Computed values

1. Al1 Nb1 Ru2 (Fm-3m, no. 225): hybrid DFT (HSE06) energy of formation -0.94 eV per atom